First-principles data

low-density amorphous InGaZnO4 (4.75 g/cm³), In atom (neighbours O at 2.05, 2.15 and 2.18 Å; nearest metal Zn at 2.98 Å; 2.11 Å from the defect) with the most spin in its sphere at an O vacancy holding one H (charge 0; as H on metal; the missing O was bonded to 2 In and 1 Zn; nearest metals In at 2.1 Å, Zn at 2.5 Å, In at 2.5 Å, Zn at 2.6 Å and Zn at 3.7 Å) by r2SCAN meta-GGA (remark: a learned potential made the glass; this form is never the stable one in HSE06) → s-orbital spin population in the atom's PAW sphere 0.233 electrons, on-site p spin magnetisation within the PAW radius 0.100 electrons, local d spin magnetization in the PAW sphere -0.006 electrons
amorphous In-Ga-Zn-O (In:Ga:Zn = 1:3:6), O atom (neighbours Ga at 1.83 Å (which has 4 O), Ga at 2.00 Å (4 O), In at 2.22 Å (6 O); 5.35 Å from the defect) at an O vacancy holding one H (charge 0; as H on metal; the missing O was bonded to 1 Ga and 3 Zn; nearest metals Zn at 1.5 Å, Ga at 2.0 Å, Zn at 2.5 Å, Ga at 3.1 Å and Zn at 3.1 Å) by HSE06 on r²SCAN geometries (remark: a learned potential made the glass; this form is never the stable one in HSE06) → s-orbital spin population in the atom's PAW sphere 0.005 electrons, on-site p spin magnetisation within the PAW radius 0.051 electrons
amorphous Ga-Zn oxide (Ga:Zn = 2:1), H atom (neighbours Zn at 1.75 Å (which has 4 O); nearest O at 2.53 and 2.64 Å; H at 0.922 Å) at an O vacancy holding two H (charge +1; as H2; the missing O was bonded to 2 Ga and 2 Zn; nearest metals Ga at 2.2 Å, Ga at 2.3 Å, Zn at 2.3 Å, Zn at 2.4 Å and Zn at 3.4 Å) by LAK on r²SCAN geometries (remark: a learned potential made the glass; this form is never the stable one in HSE06) → s-orbital spin population in the atom's PAW sphere 0.045 electrons
amorphous In-Ga-Zn oxide (In:Ga:Zn = 1:2:1), O atom (neighbours Zn at 1.91 Å (which has 4 O), Ga at 1.94 Å (4 O), Zn at 2.14 Å (5 O), In at 2.15 Å (6 O); 3.27 Å from the defect) at an O vacancy with two H 2.4 and 2.7 Å away (charge +1; as H2; the missing O was bonded to 1 In, 1 Ga and 1 Zn; the metals nearest to the vacant site are Ga at 2.0 Å, Zn at 2.0 Å, In at 2.9 Å, Ga at 3.1 Å and Ga at 3.2 Å) by r2SCAN meta-GGA (remark: a learned potential made the glass; this form is never the stable one in HSE06) → s-orbital spin population in the atom's PAW sphere 0.003 electrons, on-site p spin magnetisation within the PAW radius 0.039 electrons
Ga-Zn-O in the amorphous phase (Ga:Zn at. ratio 1:5), Zn atom (neighbours O at 1.95, 1.97 and 1.98 Å; H at 1.68 Å; nearest metal Zn at 2.96 Å; 1.68 Å from the defect) at an O vacancy holding one H (charge 0; as H on metal; the missing O was bonded to 4 Zn; nearest metals Zn at 2.0 Å, Zn at 2.0 Å, Zn at 2.1 Å, Zn at 2.3 Å and Zn at 3.5 Å) by LAK on r²SCAN geometries (remark: a learned potential made the glass; it may ionize in a larger cell; this form is never the stable one in HSE06) → s-orbital spin population in the atom's PAW sphere 0.007 electrons, on-site p spin magnetisation within the PAW radius 0.008 electrons, local d spin magnetization in the PAW sphere 0.003 electrons
amorphous In-Ga-Zn-O (In:Ga:Zn = 1:4:1), H atom (neighbours Ga at 1.54 Å (which has 3 O); nearest O at 2.52 and 2.63 Å) at an O vacancy with one H 4.3 Å away (charge 0; as H on metal; the missing O was bonded to 3 Ga; the metals nearest to the vacant site are Ga at 1.7 Å, Zn at 2.0 Å, In at 2.1 Å, Ga at 3.1 Å and Zn at 3.4 Å) by r2SCAN meta-GGA (remark: a learned potential made the glass; this form is never the stable one in HSE06) → s-orbital spin population in the atom's PAW sphere 0.001 electrons
amorphous In-Ga-Zn-O (In:Ga:Zn = 3:2:1), In atom (neighbours O at 2.07, 2.11, 2.21, 2.21 and 2.29 Å; nearest metal Zn at 3.32 Å; 5.21 Å from the defect) at an O vacancy holding one H (charge 0; as H on metal; the missing O was bonded to 2 In, 1 Ga and 1 Zn; nearest metals Zn at 1.9 Å, Ga at 2.0 Å, In at 2.5 Å, In at 3.0 Å and In at 3.6 Å) by LAK on r²SCAN geometries (remark: a learned potential made the glass; it may ionize in a larger cell; this form is never the stable one in HSE06) → s-orbital spin population in the atom's PAW sphere 0.018 electrons, on-site p spin magnetisation within the PAW radius 0.006 electrons, local d spin magnetization in the PAW sphere 0.000 electrons